Calculated properties

[PBEsol] ScSi4Sn3 in Pm-3m: density of states within about 0.2 eV of the Fermi level = 0.593 states/eV per atom
[PBEsol] CoPt3Si4 in Pm, +1.5% biaxial strain parallel to (001): density of states within about 0.2 eV of the Fermi level = 0.265 states/eV per atom, energy relative to the unstrained cell = 6.396 meV/atom, mean in-plane stress, positive in tension = 4.796 GPa